Calculated properties

Task: estimate the r2SCAN result for the 12 O atoms (those within 4 Å of the defect) at interstitial H (charge -1; as H on metal; nearest metals Ga at 1.6 Å, Ga at 2.1 Å, Zn at 3.3 Å, In at 3.3 Å and Ga at 3.3 Å) in amorphous-phase InGaZnO4 (remark: not checked against measurements; a learned potential made the glass; usually not the lowest form at this charge; without the cell's charged background, about 0.2 eV higher per unit of positive charge).
Answer: mean initial-state O 1s binding-energy shift (relative to the same atoms without the defect) -0.12 eV

Q: What does r2SCAN+rVV10 give for a surface O atom (bonded to 3 Mo, and to Zr of the adsorbate; 0.1 Å above the adsorbate-free surface's top heavy atom; one of 2 alike) beside intact adsorbed Zr(NMe2)4 on 0.5 ML O(3-fold hollow)/Mo(110)-(2×1) (surface coverage 0.89 nm⁻²) (remark: partly dissociated, with a bond stretched by over 18%)?
A: The shortest bond length O-Mo is 2.05 Å, the longest bond length O-Mo is 2.21 Å and the bond length O-Zr (to the adsorbate) is 2.21 Å.

Q: What does HSE06 give for interstitial H near the interface of amorphous SiO2 on amorphous InGaZnO4 (model 2) (0.9 Å into the amorphous SiO2 from interface 2, bonded to 1 O at charge +1, bonded to 1 Zn at charge -1) (remark: one site in one model; one charge is only metastable; its depth differs with its charge; this method missed its lab check)?
A: The transition level above valence band of amorphous InGaZnO4 (+1/0) is 5.28 eV, the transition level below conduction band of amorphous InGaZnO4 (+1/0) is -2.65 eV, the transition level above valence band of amorphous SiO2 (+1/0) is 6.05 eV, the transition level below conduction band of amorphous SiO2 (+1/0) is 1.42 eV, the transition level above valence band of amorphous InGaZnO4 (+1/-1) is 3.44 eV and the transition level below conduction band of amorphous InGaZnO4 (+1/-1) is -0.82 eV.

Task: estimate the r2SCAN+rVV10 with PBEsol's Born charges and ε∞ result for rutile TiO2 with 1 Mg_Ti and 1 V_O per 8-f.u. cell (lowest-energy arrangement considered, +2% biaxial epitaxial strain, (001) film, space group Cm, ideal rutile axes ordered a ≤ b, single-domain state at 0 K with strain held fixed) (remark: this method missed its lab check; functionals disagree on whether it's polar; the cell is polar, so this may be a frozen ferroelectric's response; undoped rutile TiO2 comes out much too soft).
Answer: mean static permittivity 96.5, static permittivity normal to the film 114, static permittivity along a 87.6, static permittivity along b 87.6 and static permittivity along c 114

Task: estimate the transition-state theory on ωB97M-V//r2SCAN+rVV10 result for bis(ethylcyclopentadienyl)ruthenium adsorbed on a full inhibitor layer of 1,3-diisopropylimidazol-2-ylidene (bound by IiPr + H* → C9H17N2*; 0.7 per nm²) on methylated amorphous SiO2 with 2.8 Si-CH3/nm² and 1.4 OH/nm² (model of SiOCH) (A = 1.45 nm² per cell) (remark: not checked against measurements; one patch of a glass that a learned potential made; the slab may have a lower form; with estimated vibrations).
Answer: Arrhenius activation energy of molecular desorption (250 °C) 0.85 eV, log10 of the rate constant of molecular desorption in s⁻¹ (150 °C) 8.1, log10 of the rate constant of molecular desorption in s⁻¹ (250 °C) 10.1 and log10 of the rate constant of molecular desorption in s⁻¹ (350 °C) 11.4

Q: What does transition-state theory on r2SCAN+rVV10 give for CF3C2H4SH adsorbed on bare Ru(0001) (1.01 nm² cell)?
A: The Arrhenius activation energy of molecular desorption (250 °C) is 1.85 eV, the log10 of the prefactor of molecular desorption in s⁻¹ (250 °C) is 18.5, the log10 of the rate constant of molecular desorption in s⁻¹ (150 °C) is -3.5, the log10 of the rate constant of molecular desorption in s⁻¹ (250 °C) is 0.7, the log10 of the rate constant of molecular desorption in s⁻¹ (350 °C) is 3.5 and the log10 of the rate constant of molecular desorption in s⁻¹ (450 °C) is 5.6.

Task: estimate the DD-r2SCAN result for a vacancy on the Si sublattice (V(Si)) in sinoite (Si2N2O) (total spin moment of 0 μB in the -2 charge state and 1 μB in the -3 charge state, with a metastable structure in the -3 charge state) (remark: a lower electronic state was found; the carrier changes its orbital on the way; one vibration describes it poorly; from an extrapolated curve; such barriers missed their lab check, and real ones can be far lower).
Answer: classical capture barrier from the configuration-coordinate curves (electron capture at charge -2) 0.03 eV

Q: What does PBEsol + a Boltzmann size-effect model give for NbRh3 in P6_3/mmc, #194 (Fuchs–Sondheimer p = 0, no grain-boundary scattering, averaged over orientations) (remark: not checked against measurements; its bulk resistivity comes from a calculation that missed its lab check)?
A: The square-wire resistivity at 295 K (5 nm wide) is 29.3 μΩ cm, the square-wire resistivity at 295 K (10 nm wide) is 19.6 μΩ cm, the square-wire resistivity at 295 K (20 nm wide) is 14.7 μΩ cm and the square-wire resistivity at 295 K (50 nm wide) is 11.7 μΩ cm.

Q: What does r2SCAN+rVV10 give for dichlorobis(cyclopentadienyl)hafnium adsorbed on a full inhibitor layer of aniline (bound by aniline → C6H6N* + ½ H2; 2.0 per nm²) on bare W(110) surface (A = 1.48 nm² per cell) (remark: not checked against measurements)?
A: The molecular adsorption energy (negative if bound) is -1.04 eV.

Q: What does ωB97X-D3(BJ) give for gaseous V(SiH3)Cl3 (name: trichloro(silyl)vanadium)?
A: The V-Si distance is 2.437 Å, the shortest V-Cl distance (center to ligand) is 2.120 Å, the longest V-Cl distance (center to ligand) is 2.139 Å, the smallest Cl-V-Cl angle is 113 degrees, the largest Cl-V-Cl angle is 123 degrees and the smallest Cl-V-Si angle is 92 degrees.

Q: What does HSE06-D3(BJ)//r2SCAN+rVV10 give for MoO2Cl2 adsorbed on a full inhibitor layer of 2,2,6,6-tetramethyl-3,5-heptanedione (enol) (bound by Hthd + OH* → C11H19O2* + H2O; 1.8 per nm²), less one molecule per cell, on amorphous Al2O3 with 7.2×10¹⁴ OH/cm² (A = 1.11 nm² per cell) (remark: not checked against measurements; one patch of a glass that a learned potential made; the slab has a lower form)?
A: The molecular adsorption energy (negative if bound) is -1.80 eV.

Task: estimate the rev-vdW-DF2 result for the band of the Si-H stretch of SiH bonded to three C (the lower in wavenumber of 2 such; 2 modes per cell) at the reacting site after the step Si-H* + HfCl4 → Si-HfCl3* + HCl on (0001) face of 4H-SiC with each surface silicon capped by a single hydrogen atom (in-plane cell area of 1.0 nm²) (remark: the product may have lower forms).
Answer: mean length of the stretching bonds 1.534 Å

Q: What does r2SCAN give for Zr migration by the vacancy mechanism in alpha-Ti in P63/mmc (path: the lowest for long-range travel, on Ti's site, paired with a vacancy of Ti) (remark: a rival form or path lies close; the same calculation in PBEsol missed its lab check)?
A: The migration volume (positive if pressure raises the barrier) is 0.3 Å³, the slope of the migration barrier with tensile biaxial strain in the (001) plane is 23 meV/%, the slope of the migration barrier with tensile strain under uniaxial stress along [100] (minimum over orientations) is -10 meV/% and the slope of the migration barrier with tensile strain under uniaxial stress along [100] (maximum over orientations) is 31 meV/%.

Q: What does RPBE//r2SCAN+rVV10 give for the removal of one surface atom as H2O(g) on fluorinated wurtzite ZnO(0001), with 5.6 bridging F per nm², after adsorbing 5.5 HF per nm² (1.08 nm² cell) (remark: not checked against measurements; a rebuilt layer, which a real surface needn't reach; an upper bound; the polar slab has an unscreened field)?
A: The removal energy (at the easiest site found, with any ligands taken from the surface) is 1.73 eV.

Q: What does binary-encounter-Bethe (BEB) theory on Hartree-Fock orbitals with an ωB97M-V threshold give for gaseous CoO2 (name: cobalt dioxide) (remark: not checked against measurements; its ionization threshold is unsure; Hartree-Fock's electronic state may differ from DFT's; a ground state's spin is unsure; spin-contaminated)?
A: The peak total electron-impact ionization cross section is 5.36 Å² and the electron energy at the peak of the ionization cross section is 111 eV.

Q: What does r2SCAN+rVV10 give for RuCp2 adsorbed on Si(100)-(2×1), with one NH2 and one H on each dimer, and every NH2 on the same side of the row (molecularly adsorbed at 0.85 per nm²)?
A: The deformation energy of the surface is 0.06 eV, the deformation energy of the adsorbate is 0.01 eV, the interaction energy of the deformed adsorbate and surface is -0.72 eV and the nonlocal dispersion term of the adsorption energy is -0.40 eV.

Task: estimate the r2SCAN+rVV10 result for a freestanding (111)-oriented film of cubic HfO2 (P-43m, 5 cation layers thick) (H2O coverage of 4 per 44 Å² on each side) (remark: not checked against measurements; the film left that phase as it relaxed, and what it became depends on the search; some molecules are loosely bound and turn easily; sensitive to the arrangement of H; the k-mesh can miss a band edge).
Answer: ionisation energy (face with the higher vacuum level) 6.12 eV, ionisation energy (face with the lower vacuum level) 5.54 eV, electron affinity (face with the higher vacuum level) 1.40 eV, electron affinity (face with the lower vacuum level) 0.83 eV and calculated band gap (counting any surface states) 4.71 eV

Task: estimate the PBEsol (partly with r2SCAN force constants) + T-matrix and Boltzmann transport result for Hf on In's site in bixbyite In2O3 in Ia-3 (C2-symmetric In site, charge +1, no free-carrier scattering, 1e20 defects/cm³) (remark: the same calculation in r2SCAN missed its lab check on dopants that give free carriers; the defect's scattering is probably a little low).
Answer: mean phonon-defect scattering rate (0.5 THz) 0.0078 ns⁻¹, mean phonon-defect scattering rate (1 THz) 0.14 ns⁻¹, mean phonon-defect scattering rate (1.5 THz) 0.82 ns⁻¹, mean phonon-defect scattering rate (2 THz) 3.2 ns⁻¹, mean phonon-defect scattering rate (3 THz) 20 ns⁻¹ and mean phonon-defect scattering rate (4 THz) 26 ns⁻¹

Task: estimate the transition-state theory on rev-vdW-DF2//r2SCAN+rVV10 (no better than guessing on published processes) result for the initial uptake of HfCl4 after the inhibitor aniline (100 Pa; a full layer wherever it stays) on adsorbate-free TiN(100) paired with non-crystalline SiO2 bearing 4.1 OH per square nanometre (under 10 Pa of precursor) (remark: this method missed its lab check on sticking probabilities; first steps on ideal surfaces, not a film's selectivity; one patch of a glass that a learned potential made; the slab has a lower form; this approach missed its lab check on selectivity; uptake on TiN(100) is rough).
Answer: log10 of the uptake rate on TiN(100) over that on SiO2 (150 °C) -21.6, log10 of the uptake rate on TiN(100) over that on SiO2 (250 °C) -18.0 and log10 of the uptake rate on TiN(100) over that on SiO2 (350 °C) -15.3

Q: What does r2SCAN give for an O atom (bonded to 2 In and 1 Ga at 1.84 to 2.15 Å) in amorphous mixed oxide of indium, gallium and zinc in the atomic proportions 2:1:1 (defect-free quenched configuration #6) (remark: such values missed their lab check; a learned potential made the glass)?
A: The quadrupole coupling C_Q of ¹⁷O is 4.00 MHz and the field-gradient asymmetry η is 0.50.

Task: estimate the harmonic transition-state theory on RPBE//rev-vdW-DF2 result for dissociation of adsorbed CH3OH into CH3O* and H* on Si-terminated NiSi2(111).
Answer: log10 of the forward rate constant in s⁻¹ (200 °C) 9.0, log10 of the forward rate constant in s⁻¹ (300 °C) 9.7, log10 of the forward rate constant in s⁻¹ (400 °C) 10.1, log10 of the backward rate constant in s⁻¹ (300 °C, per site at unit coverages) -0.5 and log10 of the reaction probability per collision from the gas (300 °C) -7.1

Task: estimate the ωB97M-V//ωB97X-D3(BJ) result for formation of the Cl⁺ fragment ion from gaseous FeCl(CO)2⁺ by neutral loss of Fe(CO)2 (remark: not checked against measurements; unsure, as CCSD(T) disagrees; the double hybrid and the other functionals disagree).
Answer: dissociation energy at 0 K 9.57 eV

Task: estimate the r2SCAN result for (Mg, Sn)-codoped w-GaN with Mg on 8.33% and Sn on 8.33% of cation sites (zero pressure, one Ga40Mg4Sn4N48 SQS) (remark: not checked against measurements).
Answer: electromechanical coupling kt² 2.3 %

Q: What does TASK on r2SCAN geometries give for InP (space group F-43m) doped with S to 1.2×10²¹ cm⁻³ (6.25% substitution of P) (ordered neutral dopants, r2SCAN+rVV10 lattice parameters of the pristine host, spin-orbit coupling neglected) (remark: the same calculation in HSE06 missed its lab check; the sampled k-points may miss some valleys)?
A: The rise of the absorption edge (undoped host with as many electrons in jellium) is 0.937 eV, the optical effective mass (undoped host with as many electrons in jellium) is 0.308 m_e and the unscreened plasma energy (undoped host with as many electrons in jellium) is 2.34 eV.

Q: What does harmonic transition-state theory on optB88-vdW//rev-vdW-DF2 give for dissociation of adsorbed CH2NH into CHNH* and H* on Si-terminated Mo5Si3(110) (remark: the same calculation in rev-vdW-DF2 missed its lab check on barriers)?
A: The log10 of the forward rate constant in s⁻¹ (200 °C) is 1.8, the log10 of the forward rate constant in s⁻¹ (300 °C) is 3.8, the log10 of the forward rate constant in s⁻¹ (400 °C) is 5.3, the log10 of the backward rate constant in s⁻¹ (300 °C, per site at unit coverages) is 4.7 and the log10 of the reaction probability per collision from the gas (300 °C) is 0.0.

Q: What does rev-vdW-DF2 give for Cu(iPr-amd) adsorbed on Cu(111) (iPr-amd: N,N'-diisopropylacetamidinate)?
A: The shortest bond from adsorbate Cu to surface Cu is 2.35 Å, the shortest bond from adsorbate N to surface Cu is 2.02 Å, the longest C-C bond length within the adsorbate is 1.53 Å, the longest C-N bond length within the adsorbate is 1.48 Å and the Cu-N bond length within the adsorbate is 1.89 Å.

Task: estimate the a collision-limit estimate on r2SCAN-D4//PBE0-D3(BJ) result for the gas-phase reaction ZnH(SH) → ZnH + SH (remark: not checked against measurements).
Answer: log10 of an upper bound on the high-pressure rate constant in s⁻¹ (200 °C) -22.4, log10 of an upper bound on the high-pressure rate constant in s⁻¹ (300 °C) -15.6 and log10 of an upper bound on the high-pressure rate constant in s⁻¹ (400 °C) -10.9

Task: estimate the optB88-vdW//rev-vdW-DF2 result for the dissociation of adsorbed CH2C(NH2)NH2 into adsorbed CH2C(NH)NH2 and H on the Ni/Si-terminated NiSi(111) surface (remark: the same calculation in rev-vdW-DF2 missed its lab check; the surface itself rearranges).
Answer: activation barrier from the adsorbed reactant 0.79 eV and energy of the transition state relative to the gas-phase reactant -1.40 eV

Q: What does r2SCAN with HSE06 band edges give for Pd on Si's site in GeSi3 in P-4m2 (an ordered alloy, on the 1c site with 4 Si neighbours at a mean 2.36 Å) (remark: a charge may not be stable; this method missed its lab check)?
A: The highest stable charge is 2 e.

Task: estimate the PBE0-D3(BJ)//ωB97X-D3(BJ) result for the gas-phase ion-pair formation e⁻ + Rh(iPr-amd)(CO) → Rh(CO)⁻ + iPr-amd⁺ (rearranged) + e⁻ (iPr-amd: N,N'-diisopropylacetamidinato) (remark: not checked against measurements).
Answer: thermochemical threshold energy at 0 K 7.63 eV

Q: What does RPBE give for Mo_2 on clean β-Mo2N(001) (best structure from the search, no reaction with the substrate) (remark: the same calculation in r2SCAN+rVV10 missed its lab check; rests on an intact structure that is metastable against reacting with the surface)?
A: The binding energy per atom against isolated adatoms (positive if bound) is 0.45 eV, the energy to detach one atom as an isolated adatom is 0.90 eV, the energy per atom relative to the bulk metal is 1.92 eV and the binding energy per atom against free atoms (positive if bound) is 3.73 eV.

Q: What does r2SCAN give for polar orthorhombic (space group No. 29) HfO2 co-substituted with Gd (6.25% of cation sites) and Ti (3.12% of cation sites) plus compensating O-site vacancies (1.56% of O sites) (zero pressure, one Hf29Gd2TiO63 SQS)?
A: The mean static permittivity (at fixed strain) is 23.4, the static permittivity along the long axis a (at fixed strain) is 19.8, the static permittivity along b (at fixed strain) is 24.5 and the static permittivity along the polar axis c (at fixed strain) is 26.0.